{"formula": "tetragonal Al2PSb", "sg": "I-42d", "xc": "r2SCAN+D3(BJ)", "ΔHf [eV/atom]": -0.4}
{"formula": "tetragonal NiPd2RuGe2(001) slab", "sg": "P4_2/nmc", "case": "d_slab = 6.4 Å", "xc": "hybrid DFT (HSE06)", "work function φ [eV]": 4.7}
{"formula": "orthorhombic Pd4Pt2Cu2Fe", "sg": "Imm2", "xc": "DFT (r2SCAN)", "ΔHf [eV/atom]": -0.2}
{"formula": "Ti9Sc2Al25", "sg": "C2", "case": "far pair", "xc": "DFT (r2SCAN)", "density of states within about 0.4 eV of the Fermi energy [states/eV per atom]": 0.529, "pair interaction energy E_int (negative values indicate attraction) [eV]": 0.620}
{"formula": "NiPt5", "case": "(010) film, ≈12-Å-thick layer", "xc": "vdW-DF2", "magnetization M [μB per atom]": 0.2}
{"formula": "scheelite VScO4", "case": "selenium replacing vanadium, site fraction 1/8", "xc": "r2SCAN+rVV10", "net spin magnetic moment per cell [μB]": 1, "largest atomic spin magnetic moment [μB]": 0.743}
{"formula": "FeGaGe", "sg": "Fddd", "case": "(010) surface, 6.4 Å film", "xc": "hybrid DFT (HSE06)", "remark": "doubtful: it includes the strain energy of another functional's geometry", "surface energy γ [J m-2]": 0.8}
{"formula": "CdHg4SeTe4", "sg": "Imm2", "case": "(010) surface, 6.8 Å film", "xc": "DFT (LDA)", "valence band maximum below the vacuum level [eV]": 5.1}
{"formula": "trigonal Ga2LaSi2", "sg": "P-3m1", "xc": "PET-OMAD-S (machine-learned potential)", "elastic constant C44 [GPa]": 42.66, "Hill-averaged Poisson ratio": 0.333, "aggregate compressional wave velocity VP [km s⁻¹]": 4.482, "speed of sound (shear waves, polycrystal) [km s⁻¹]": 2.243, "Debye temperature from elastic constants [K]": 271.4}
{"formula": "W4STe7", "sg": "P1", "case": "Mo substituting for W (site 1 of 4), 1 in 8", "xc": "optB88-vdW", "energy of substitution [eV]": -0.5}
{"formula": "hexagonal Ga3Ru2La", "sg": "P6/mmm", "case": "neutral ruthenium vacancy, 36-atom simulation cell, with respect to the elemental phases", "xc": "DFT-PBEsol", "E_form [eV]": 0.6}
{"formula": "tetragonal PdZr2Sb3", "sg": "P-4m2", "case": "neutral antimony vacancy (5-fold site), 24-atom simulation cell, with respect to the elemental phases", "xc": "hybrid DFT (HSE06)", "remark": "doubtful: it includes the strain energy of another functional's geometry", "E_form [eV]": 2.6}
{"formula": "V2Ti3C5", "case": "(010) film, roughly 8 Å in thickness, outermost Ti sites occupied by Zr", "xc": "DFT (r2SCAN)", "work function φ [eV]": 3.4}
{"formula": "Rb2Sc2Bi2Se", "sg": "I4/mmm", "case": "neutral Se vacancy, 35-atom cell", "xc": "r2SCAN+rVV10", "density of states within about 0.4 eV of the Fermi energy [states/eV per atom]": 0.302}
{"formula": "rhombohedral Al3Ni4Hf", "sg": "R-3m", "xc": "DFT (LDA)", "density of states within about 0.4 eV of the Fermi energy [states/eV per atom]": 0.527}
{"formula": "InGa4As4Sb", "sg": "Cm", "xc": "PET-OMat-S (machine-learned potential)", "arithmetic mean of the Voigt and Reuss shear moduli [GPa]": 32.24, "Young's modulus E in the Hill approximation [GPa]": 80.50, "Hill-averaged Poisson ratio": 0.248, "Vickers hardness predicted by an empirical model [GPa]": 4.868, "aggregate compressional wave velocity VP [km s⁻¹]": 4.311, "speed of sound (shear waves, polycrystal) [km s⁻¹]": 2.494}
{"formula": "tetragonal Co4Cr(001) slab", "sg": "I4/m", "case": "d_slab = 6.9 Å", "xc": "DFT-PBEsol", "remark": "doubtful", "work function φ [eV]": 4.8}
{"formula": "rhombohedral Al4Co2Rh", "sg": "R-3m", "xc": "vdW-DF", "density of states within about 0.2 eV of the Fermi energy [states/eV per atom]": 0.606}
{"formula": "MoIr2Co", "sg": "I4/mmm", "case": "(100) surface, 5.7 Å film", "xc": "PBEsol+DMFT", "largest local d moment surviving at long times in the paramagnet [μB]": 1.393, "max. instantaneous d moment [μB]": 1.822, "quasi-particle mass in units of the bare band mass": 2.321}
{"formula": "4H-SiC", "sg": "P63mc", "case": "Zn substituting for Si (site 2 of 2), 1 in 16", "xc": "WC", "remark": "doubtful: it includes the strain energy of another functional's geometry", "energy of substitution [eV]": 4.2}
{"formula": "VMo2CrN4", "sg": "P3m1", "xc": "PBEsol+DMFT", "largest local d moment surviving at long times in the paramagnet [μB]": 0.610, "max. instantaneous d moment [μB]": 1.979}
{"formula": "monoclinic BiAcNa2Se4", "sg": "P2/m", "case": "neutral selenium vacancy (next to 1 Ac, 2 Bi and 3 Na), 32-atom simulation cell", "xc": "hybrid DFT (HSE06)", "remark": "doubtful", "theoretical widest DOS gap near the Fermi level EF [eV]": 0.977}
{"formula": "VNi2Te3", "sg": "P21/m", "case": "sheet, 1 layer", "xc": "DFT (LDA)", "density of states within about 0.2 eV of the Fermi energy [states/eV per atom]": 0.657}
{"formula": "trigonal TiNb3C2Ge2", "sg": "P3m1", "xc": "SevenNet-l3i5 (machine-learned potential)", "elastic constant C44 [GPa]": 82.30, "Hill-averaged Poisson ratio": 0.299, "aggregate compressional wave velocity VP [km s⁻¹]": 5.931, "speed of sound (shear waves, polycrystal) [km s⁻¹]": 3.174, "Debye temperature from elastic constants [K]": 433.9}